Simulation summary

crystal  symmetry  system  method  remark  result
monoclinic ZrO2  P21/c  vacancy on O's site, threefold O site, neutral, 1e20 defects/cm³  HSE06 (partly with r2SCAN force constants) + T-matrix and Boltzmann transport  the same calculation in r2SCAN missed its lab check; the change in the bonds probably reaches beyond the atoms calculated; the host's anharmonic force constants fit less well than usual; a lower structure may have been missed; this charge state may not be the stable one  mode-averaged phonon-defect scattering rate at ν = 1.5 THz 1.2 ns⁻¹; mode-averaged phonon-defect scattering rate at ν = 2 THz 4.2 ns⁻¹; mode-averaged phonon-defect scattering rate at ν = 3 THz 53 ns⁻¹; mode-averaged phonon-defect scattering rate at ν = 4 THz 59 ns⁻¹; mode-averaged phonon-defect scattering rate at ν = 6 THz 61 ns⁻¹; mode-averaged phonon-defect scattering rate at ν = 8 THz 74 ns⁻¹
alpha-Al2O3  R-3c  interstitial Co, charge +1, 2 unpaired electrons, no free-carrier scattering, 1e20 defects/cm³  HSE06 (partly with r2SCAN force constants) + T-matrix and Boltzmann transport  the same calculation in r2SCAN missed its lab check on dopants that give free carriers; the defect's scattering is probably a little low; leaves out scattering by the defect's spin or reorientation  mode-averaged phonon-defect scattering rate at ν = 2 THz 1.1 ns⁻¹; mode-averaged phonon-defect scattering rate at ν = 3 THz 6.6 ns⁻¹; mode-averaged phonon-defect scattering rate at ν = 4 THz 31 ns⁻¹; mode-averaged phonon-defect scattering rate at ν = 6 THz 200 ns⁻¹; mode-averaged phonon-defect scattering rate at ν = 8 THz 140 ns⁻¹; mode-averaged phonon-defect scattering rate at ν = 12 THz 150 ns⁻¹
wurtzite ZnO  P63mc  interstitial Na, charge +1, no free-carrier scattering, 1e20 defects/cm³  HSE06 (partly with r2SCAN force constants) + T-matrix and Boltzmann transport  the same calculation in r2SCAN missed its lab check on dopants that give free carriers; the defect's scattering is probably a little low; the longest shear waves are probably too slow  mode-averaged phonon-defect scattering rate at ν = 0.5 THz 0.030 ns⁻¹; mode-averaged phonon-defect scattering rate at ν = 1 THz 0.43 ns⁻¹
hexagonal GaN  -  Na at the Ga position, 1 × 10^20 defects per cm^3, each with charge +1 and 3 unpaired electrons, no phonon scattering by free carriers  r2SCAN + T-matrix and Boltzmann transport  this method missed its lab check on dopants that give free carriers; the defect's scattering is probably a little low; leaves out scattering by the defect's spin or reorientation; the change in the bonds probably reaches beyond the atoms calculated; sensitive to a small gap between the defect's levels  mode-averaged phonon-defect scattering rate at ν = 1 THz 0.46 ns⁻¹; mode-averaged phonon-defect scattering rate at ν = 1.5 THz 2.4 ns⁻¹; mode-averaged phonon-defect scattering rate at ν = 2 THz 8.1 ns⁻¹; mode-averaged phonon-defect scattering rate at ν = 3 THz 51 ns⁻¹; mode-averaged phonon-defect scattering rate at ν = 4 THz 130 ns⁻¹; mode-averaged phonon-defect scattering rate at ν = 6 THz 69 ns⁻¹
4H-SiC  P63mc  Li on C's site, 4H polytype, quasi-cubic (k) C site, charge +1, Li relaxed off the site, like an interstitial beside a vacancy, no free-carrier scattering, 1e20 defects/cm³  r2SCAN + T-matrix and Boltzmann transport  this method missed its lab check on dopants that give free carriers; the defect's scattering is probably a little low  mode-averaged phonon-defect scattering rate at ν = 2 THz 1.5 ns⁻¹; mode-averaged phonon-defect scattering rate at ν = 3 THz 11 ns⁻¹; mode-averaged phonon-defect scattering rate at ν = 4 THz 69 ns⁻¹; mode-averaged phonon-defect scattering rate at ν = 6 THz 270 ns⁻¹; mode-averaged phonon-defect scattering rate at ν = 8 THz 170 ns⁻¹; mode-averaged phonon-defect scattering rate at ν = 12 THz 160 ns⁻¹
AlSb  F-43m  Mg in an interstitial position, defect charge +2, concentration 1e20 cm⁻³, carrier-phonon scattering not included  PBEsol (partly with r2SCAN force constants) + T-matrix and Boltzmann transport  the same calculation in r2SCAN missed its lab check on dopants that give free carriers; the defect's scattering is probably a little low  mode-averaged phonon-defect scattering rate at ν = 0.5 THz 0.018 ns⁻¹; mode-averaged phonon-defect scattering rate at ν = 1 THz 0.60 ns⁻¹; mode-averaged phonon-defect scattering rate at ν = 1.5 THz 13 ns⁻¹; mode-averaged phonon-defect scattering rate at ν = 2 THz 56 ns⁻¹; mode-averaged phonon-defect scattering rate at ν = 3 THz 60 ns⁻¹
rutile SnO2  P42/mnm  Co on Sn's site, neutral, 1 unpaired electron, 1e20 defects/cm³  PBEsol (partly with r2SCAN force constants) + T-matrix and Boltzmann transport  the same calculation in r2SCAN missed its lab check; leaves out scattering by the defect's spin or reorientation; sensitive to a small gap between the defect's levels  mode-averaged phonon-defect scattering rate at ν = 1.5 THz 0.67 ns⁻¹; mode-averaged phonon-defect scattering rate at ν = 2 THz 2.4 ns⁻¹; mode-averaged phonon-defect scattering rate at ν = 3 THz 43 ns⁻¹; mode-averaged phonon-defect scattering rate at ν = 4 THz 46 ns⁻¹; mode-averaged phonon-defect scattering rate at ν = 6 THz 77 ns⁻¹; mode-averaged phonon-defect scattering rate at ν = 8 THz 100 ns⁻¹
ZnInGaO4  R3m  As at the Ga position, modeled as ordered, uncharged defects at 1E20/cm³  r2SCAN + T-matrix and Boltzmann transport  this method missed its lab check; the real, disordered material conducts heat much less well; rough, as an atom is too loosely held to be harmonic  mode-averaged phonon-defect scattering rate at ν = 0.5 THz 0.088 ns⁻¹; mode-averaged phonon-defect scattering rate at ν = 1 THz 2.2 ns⁻¹; mode-averaged phonon-defect scattering rate at ν = 1.5 THz 40 ns⁻¹